First-principles data

tetragonal BaZnPF (P4/nmm) | DFT-PBE | E_f: -1.91 eV per atom
monoclinic YInBN3 (C2/m) | DFT (r2SCAN) | theoretical band-gap energy: 0.00 eV
tetragonal Co2Ni3Si10 (I4/mmm) | SevenNet-0 (machine-learned potential) | volume per atom: 13.2 A^3/atom
orthorhombic W3Ge2Si4 (Fmm2), ε_biax = +1.6% in the (010) plane | DFT (r2SCAN) | volume per atom: 14.3 A^3/atom
rhombohedral LiAg3H4F8 (R-3m), under 3 GPa | DFT (LDA) (remark: doubtful) | hole effective mass (harmonic mean over directions): 8.156 mₑ
monoclinic InGaO3, under 5 GPa | DFT-PBE | lattice parameter a: 12.97 Å | lattice parameter b: 3.242 Å | c: 6.031 Å | volumetric mass density: 6.220 g cm⁻³ | mean NN distance: 1.909 Å | shortest bond length from O to its first coordination sphere: 1.836 Å
KAg3Mn4F12 (Amm2) | DFT (r2SCAN) | net spin moment: 0.00 Bohr magnetons per atom
monoclinic Ge8SSe7 (Pm) | GLLB-SC | electron band mass: 0.26 mₑ
Mn2Cd2Sn (P-4) | DFT-PBE | E_f: 0.39 eV per atom
orthorhombic BaPbSn2O6 (Amm2) | optB88-vdW | lowest optical phonon frequency at Γ (imaginary shown as negative): -62.81 cm-1
tetragonal KNa2LiO2 (I4mm) | DFT (r2SCAN) | lowest optical phonon frequency at Γ (imaginary shown as negative): 59.51 cm-1
Ru2Co4NiPt (P2/m), -1.5% biaxial strain in the (010) plane | DFT-PBE | lattice parameter a: 4.395 Å | lattice parameter b: 2.637 Å | c: 8.523 Å | volumetric mass density: 11.78 g cm⁻³ | mean NN distance: 2.515 Å | shortest bond length from Pt to its first coordination sphere: 2.563 Å